When ordered Ge0.625Si0.375 (Cm) is calculated with r2SCAN+rVV10, the E_f is 0.0 eV atom⁻¹.
When SnPb2SiO8 (P2/m) is calculated with HSE06, the crystal density is 8.118 g cm⁻³, the average nearest-neighbor distance ⟨dNN⟩ is 1.959 Å, the unit-cell parameter a is 4.701 Å, the b is 3.160 Å, the c lattice constant is 9.491 Å and the lattice parameter β (conventional cell) is 91.25 °.
We ran LDA on HfPtS4 (P-3m1) (+2% biaxial strain in (0001), no Poisson relaxation) (remark: without LO-TO splitting) and found that its highest Γ-point phonon frequency is 329 cm^-1.
We ran LDA on ZnSiAs2 (R3m) and found that its lowest optical phonon frequency at Γ (imaginary shown as negative) is 61.31 cm^-1.
We ran MACE-MPA-0 (machine-learned potential) on CGe4Si (P3m1) and found that its volume is 19 Å³/atom.
When copper molybdate-III (P-1) ((010) biaxial strain, ε = -4.5%) is calculated with PET-OMat-S (machine-learned potential) (remark: not the ground state), the lowest optical phonon frequency at Γ (imaginary shown as negative) is 111.4 cm^-1.
When ordered Ge0.75Sn0.25O2 (C2/m) is calculated with HSE06, the calculated Eg (direct) is 3.256 eV.
We ran WC on CaAl2Te4 (P4/nbm) (+1% biaxial strain in the (001) plane) and found that its ΔE vs. the undeformed cell is 0.949 meV atom⁻¹ and its average in-plane stress (tensile positive) is 0.578 GPa.